Calculated properties

1. orthorhombic HfO$_2$ (Pca2$_1$, #29), C$_{O}$-V$_{O}$ complex, defect charge +1, S = 1/2, O positions (4 × Hf, d$_{avg}$ = 2.18 Å) and (4 × Hf, d$_{avg}$ = 2.18 Å), ~C1 point symmetry: r2SCAN on HSE06 geometries (remark: this charge is never the stable one; the electron may be partly the host's own) total spin population on the C atoms 0.69 electrons, total spin population on the Hf atoms 0.10 electrons, total spin population on the O atoms 0.21 electrons
2. 3C-SiC (F-43m), Ru on Si's site, 3C polytype, charge +1, spin 1/2, about D2d symmetry: PBEsol on HSE06 geometries total spin population on the C atoms 0.28 electrons, total spin population on the Ru atoms 0.55 electrons, total spin population on the Si atoms 0.17 electrons